{"formula": "RhAg", "sg": "P-3m1", "xc": "DFT-r2SCAN", "N(E) within ~0.2 eV of EF [states/eV per atom]": 1.054, "Fermi velocity averaged over the Fermi surface [10⁵ m/s]": 3.556, "polarization-averaged intraband plasma energy [eV]": 5.905, "ωp (basal plane) [eV]": 6.248, "Drude plasma energy ħω_p along the c axis [eV]": 5.150, "product of resistivity and electron mean free path, averaged over directions [10⁻¹⁶ Ω m²]": 8.461}
{"formula": "tetragonal TiGe", "sg": "P4/mmm, #123", "xc": "DFT-r2SCAN", "N(E) within ~0.2 eV of EF [states/eV per atom]": 0.670}
{"formula": "cubic AlPd", "sg": "P2_13, #198", "case": "-1% (001) biaxial strain", "xc": "DFT-PBEsol", "N(E) within ~0.2 eV of EF [states/eV per atom]": 0.261, "E(ε) − E(0) [meV per atom]": 2.532, "average in-plane stress (tensile positive) [GPa]": -2.969}
{"formula": "A15 Nb3Ge", "sg": "Pm-3n", "case": "+1.5% uniaxial strain along [001]", "xc": "OFR2", "N(E) within ~0.2 eV of EF [states/eV per atom]": 1.253, "uniaxial stress σ (positive in tension) [GPa]": 1.911}
{"formula": "tetragonal Co2HfB2", "sg": "I4/mmm, #139", "xc": "BEEF-vdW", "N(E) within ~0.2 eV of EF [states/eV per atom]": 0.400}
{"formula": "tetragonal Al2Co3Hf", "sg": "P4/mmm, #123", "xc": "rVV10", "N(E) within ~0.2 eV of EF [states/eV per atom]": 0.534}
{"formula": "orthorhombic Rh2Ta", "sg": "Cmcm, #63", "case": "-1.2% (010) biaxial strain", "xc": "HISS", "N(E) within ~0.2 eV of EF [states/eV per atom]": 0.403, "E(ε) − E(0) [meV per atom]": 6.139, "average in-plane stress (tensile positive) [GPa]": -5.594}
{"formula": "hexagonal Pd2Ge", "sg": "P-62m, #189", "case": "-1% (0001) biaxial strain", "xc": "MS-B86bl", "N(E) within ~0.2 eV of EF [states/eV per atom]": 0.209, "E(ε) − E(0) [meV per atom]": 2.111, "average in-plane stress (tensile positive) [GPa]": -2.154}
{"formula": "tetragonal ZnTi2La", "sg": "P4/mmm, #123", "case": "at the lattice parameters of LaSc2Zn", "xc": "optB88-vdW", "remark": "doubtful", "N(E) within ~0.2 eV of EF [states/eV per atom]": 1.636}
{"formula": "rhombohedral ordered Zr0.5Ti0.5N", "sg": "R-3m, #166", "xc": "DFT-PBEsol", "N(E) within ~0.2 eV of EF [states/eV per atom]": 0.386, "Fermi velocity averaged over the Fermi surface [10⁵ m/s]": 6.836, "polarization-averaged intraband plasma energy [eV]": 7.505, "ωp (basal plane) [eV]": 7.387, "Drude plasma energy ħω_p along the c axis [eV]": 7.735, "product of resistivity and electron mean free path, averaged over directions [10⁻¹⁶ Ω m²]": 7.013}
{"formula": "monoclinic Ti2WC3", "sg": "Cm, #8", "xc": "optB88-vdW", "N(E) within ~0.2 eV of EF [states/eV per atom]": 0.505}
{"formula": "Pb2Si3C4Ge", "sg": "I-4m2", "xc": "TM", "N(E) within ~0.2 eV of EF [states/eV per atom]": 0.140}